Simulation summary

Task: estimate the HSE06//r²SCAN+rVV10 result for the removal of one surface atom as CCl4(g) on 4H-SiC(0001), with one H on each top Si atom, after adsorbing 4.1 HCl per nm² (0.98 nm² supercell) (remark: not checked against measurements; a rebuilt layer, which a real surface needn't reach; an upper bound; on the hexagonally stacked one of this polytype's two terraces).
Answer: removal energy (at the easiest site found, with any ligands taken from the surface) 10.88 eV

Task: estimate the rev-vdW-DF2//r²SCAN+rVV10 result for the removal of one surface atom as CuI2(g) on copper (111) surface, bare before adsorption, with 13.7 × 10¹⁴ I atoms/cm² adsorbed (0.66 nm² supercell) (remark: not checked against measurements; a rebuilt layer, which a real surface needn't reach; an upper bound; r2SCAN+rVV10's magnetism here may be an artefact).
Answer: removal energy (at the easiest site found, with any ligands taken from the surface) 2.09 eV

Task: estimate the rev-vdW-DF2//r²SCAN+rVV10 result for the removal of one surface atom as SiCl2(g) on Si(110) terminated with 1 ML H (one per top Si atom) and loaded with 1.6 HCl/nm² (1.25 nm² supercell) (remark: not checked against measurements; a rebuilt layer, which a real surface needn't reach; an upper bound).
Answer: removal energy (at the easiest site found, with any ligands taken from the surface) 1.66 eV

Q: What does rev-vdW-DF2//r²SCAN+rVV10 give for the removal of one surface atom as Mo(g) on (2×1) O/Mo(110) surface (1/2 ML O in 3-fold hollows) with an additional 3.6 adsorbed F per nm² (1.12 nm² supercell) (remark: not checked against measurements; an upper bound)?
A: The removal energy (at the easiest site found, with any ligands taken from the surface) is 8.34 eV.

Q: What does rev-vdW-DF2//r²SCAN+rVV10 give for the removal of one surface atom as RuO2F2(g) on Ru(0001) with O preadsorbed in 25% of the hcp hollows (2×2) after an uptake of 11.9 × 10¹⁴ F atoms/cm² (1.01 nm² supercell) (remark: not checked against measurements; a rebuilt layer, which a real surface needn't reach; an upper bound)?
A: The removal energy (at the easiest site found, with any ligands taken from the surface) is 5.58 eV.

Q: What does HSE06//r²SCAN+rVV10 give for the removal of one surface atom as GeBr(g) on germanium (100) surface, initially bare with p(2×2) buckled dimers, with 3.1 × 10¹⁴ Br atoms/cm² adsorbed (1.28 nm² supercell) (remark: not checked against measurements; an upper bound)?
A: The removal energy (at the easiest site found, with any ligands taken from the surface) is 4.28 eV.

Q: What does HSE06//r²SCAN+rVV10 give for the removal of one surface atom as H2O(g) on hydroxylated monoclinic HfO2(001), with 7.6 bridging OH per nm², after adsorbing 5.7 HF per nm² (1.05 nm² cell) (remark: not checked against measurements; a rebuilt layer, which a real surface needn't reach; an upper bound)?
A: The removal energy (at the easiest site found, with any ligands taken from the surface) is 0.64 eV.

Q: What does rev-vdW-DF2//r²SCAN+rVV10 give for the removal of one surface atom as SiF4(g) on rearranged configuration of F-bearing a-SiO₂ after F-for-O substitution (2.8 O nm⁻², 2 F per O) (1.45 nm² supercell) (remark: not checked against measurements; an upper bound; one patch of a glass that a learned potential made)?
A: The removal energy (at the easiest site found, with any ligands taken from the surface) is 3.43 eV.

Task: estimate the r²SCAN+rVV10 result for the removal of one surface atom as WO3(g) on tungsten (110) surface, bare before adsorption, with 7.1 × 10¹⁴ O atoms/cm² adsorbed (0.85 nm² supercell) (remark: not checked against measurements; an upper bound).
Answer: removal energy (at the easiest site found, with any ligands taken from the surface) 12.02 eV

Q: What does r²SCAN+rVV10 give for the removal of one surface atom as Al(g) on initially bare Al(100), after adsorbing 0.8 H per nm² (1.27 nm² cell) (remark: not checked against measurements; an upper bound)?
A: The removal energy (at the easiest site found, with any ligands taken from the surface) is 4.22 eV.

Task: estimate the rev-vdW-DF2//r²SCAN+rVV10 result for the removal of one surface atom as Ti(g) on rearranged form of bare C54-TiSi2(001), after adsorbing 7.7 H per nm² (1.57 nm² cell) (remark: not checked against measurements; a rebuilt layer, which a real surface needn't reach; an upper bound).
Answer: removal energy (at the easiest site found, with any ligands taken from the surface) 7.69 eV

Q: What does RPBE//r²SCAN+rVV10 give for the removal of one surface atom as ZnBr2(g) on (101̄0)-oriented wurtzite ZnO with 1.5 HBr/nm² adsorbed on a previously adsorbate-free surface (1.34 nm² supercell) (remark: not checked against measurements; an upper bound)?
A: The removal energy (at the easiest site found, with any ligands taken from the surface) is 2.67 eV.

Q: What does r²SCAN+rVV10 give for the removal of one surface atom as H2S(g) on single-layer MoS₂ with 5.7 adsorbed H atoms per nm² (1.40 nm² supercell) (remark: not checked against measurements; an upper bound; this coverage is unstable against its neighbours, or a lower structure was missed)?
A: The removal energy (at the easiest site found, with any ligands taken from the surface) is -1.55 eV.

Q: What does HSE06//r²SCAN+rVV10 give for the removal of one surface atom as AlCl3(g) on initially bare amorphous Al2O3, after adsorbing 5.4 HCl per nm² (1.11 nm² cell) (remark: not checked against measurements; a rebuilt layer, which a real surface needn't reach; an upper bound; one patch of a glass that a learned potential made)?
A: The removal energy (at the easiest site found, with any ligands taken from the surface) is 2.25 eV.

Task: estimate the r²SCAN+rVV10 result for the removal of one surface atom as GaBr3(g) on initially adsorbate-free β-Ga₂O₃(010) surface in a rearranged configuration, at an adsorbed HBr loading of 10.2/nm² (1.37 nm² supercell) (remark: not checked against measurements; a rebuilt layer, which a real surface needn't reach; an upper bound).
Answer: removal energy (at the easiest site found, with any ligands taken from the surface) 1.14 eV

Task: estimate the r²SCAN+rVV10 result for the removal of one surface atom as H2O(g) on initially bare amorphous InGaZnO4, after adsorbing 15.5 H per nm² (1.16 nm² cell) (remark: not checked against measurements; a rebuilt layer, which a real surface needn't reach; an upper bound; electrons probably enter the slab's conduction band, so it's sensitive to the cell and method; one patch of a glass that a learned potential made).
Answer: removal energy (at the easiest site found, with any ligands taken from the surface) 1.26 eV

Q: What does RPBE//r²SCAN+rVV10 give for the removal of one surface atom as TiBr4(g) on clean (110) surface of rutile-phase TiO₂ following HBr adsorption to a coverage of 3.5 molecules/nm² (1.15 nm² supercell) (remark: not checked against measurements; an upper bound; sensitive to the slab's thickness)?
A: The removal energy (at the easiest site found, with any ligands taken from the surface) is 1.18 eV.

Task: estimate the r²SCAN+rVV10 result for the removal of one surface atom as GeH(g) on initially bare Si0.5Ge0.5(100), with buckled dimers (p(2×2)), after adsorbing 1.6 HCl per nm² (1.23 nm² supercell) (remark: not checked against measurements; an upper bound; one random arrangement of the alloy).
Answer: removal energy (at the easiest site found, with any ligands taken from the surface) 6.01 eV

Task: estimate the RPBE//r²SCAN+rVV10 result for the removal of one surface atom as H2O(g) on fluorinated monoclinic ZrO2(001), with 7.5 bridging F per nm², after adsorbing 3.7 HF per nm² (1.07 nm² cell) (remark: not checked against measurements; an upper bound).
Answer: removal energy (at the easiest site found, with any ligands taken from the surface) 1.23 eV

Q: What does RPBE//r²SCAN+rVV10 give for the removal of one surface atom as H2O(g) on hydroxylated rutile SnO2(110), with 4.7 terminal OH and 4.7 bridging OH per nm², after adsorbing 6.2 HCl per nm² (1.29 nm² supercell) (remark: not checked against measurements; an upper bound; sensitive to the slab's thickness)?
A: The removal energy (at the easiest site found, with any ligands taken from the surface) is 0.60 eV.

Q: What does rev-vdW-DF2//r²SCAN+rVV10 give for the removal of one surface atom as PCl3(g) on clean InP(110) surface after uptake of 10.9 Cl atoms/nm² (1.47 nm² supercell) (remark: not checked against measurements; a rebuilt layer, which a real surface needn't reach; an upper bound)?
A: The removal energy (at the easiest site found, with any ligands taken from the surface) is 2.20 eV.

Q: What does r²SCAN+rVV10 give for the removal of one surface atom as NO(g) on TiN(100), starting from the clean surface, with 5.6 N per nm² each exchanged for 2 O (0.71 nm² supercell) (remark: not checked against measurements; a rebuilt layer, which a real surface needn't reach; an upper bound)?
A: The removal energy (at the easiest site found, with any ligands taken from the surface) is 8.62 eV.

Q: What does HSE06//r²SCAN+rVV10 give for the removal of one surface atom as SiF4(g) on (0001)-oriented β-Si₃N₄ whose surface, originally holding 6.0 F and 6.0 NH per nm², has lost 4.0 N/nm² and gained 3 F for every N lost (1.50 nm² supercell) (remark: not checked against measurements; a rebuilt layer, which a real surface needn't reach; an upper bound)?
A: The removal energy (at the easiest site found, with any ligands taken from the surface) is 0.53 eV.

Q: What does RPBE//r²SCAN+rVV10 give for the removal of one surface atom as Au(g) on initially bare Au(100), after adsorbing 3.0 Br per nm² (1.34 nm² cell) (remark: not checked against measurements; an upper bound)?
A: The removal energy (at the easiest site found, with any ligands taken from the surface) is 2.52 eV.

Task: estimate the RPBE//r²SCAN+rVV10 result for the removal of one surface atom as MgBr2(g) on initially bare MgO(100), after adsorbing 11.4 HBr per nm² (1.41 nm² cell) (remark: not checked against measurements; a rebuilt layer, which a real surface needn't reach; an upper bound).
Answer: removal energy (at the easiest site found, with any ligands taken from the surface) 1.46 eV

Q: What does rev-vdW-DF2//r²SCAN+rVV10 give for the removal of one surface atom as Ni(g) on nickel (100) surface, bare before adsorption, with 8.3 × 10¹⁴ N atoms/cm² adsorbed (0.96 nm² supercell) (remark: not checked against measurements; an upper bound; its electronic state is in doubt)?
A: The removal energy (at the easiest site found, with any ligands taken from the surface) is 5.67 eV.

Task: estimate the RPBE//r²SCAN+rVV10 result for the removal of one surface atom as AlBr3(g) on AlN(101̄0), starting from the clean surface, with 1.1 N per nm² each exchanged for 3 Br (0.93 nm² supercell) (remark: not checked against measurements; an upper bound).
Answer: removal energy (at the easiest site found, with any ligands taken from the surface) 4.98 eV

Q: What does RPBE//r²SCAN+rVV10 give for the removal of one surface atom as H2O(g) on initially clean bixbyite In₂O₃(111) with 13.5 adsorbed H atoms per nm² (1.78 nm² supercell) (remark: not checked against measurements; a rebuilt layer, which a real surface needn't reach; an upper bound; electrons probably enter the slab's conduction band, so it's sensitive to the cell and method)?
A: The removal energy (at the easiest site found, with any ligands taken from the surface) is 0.60 eV.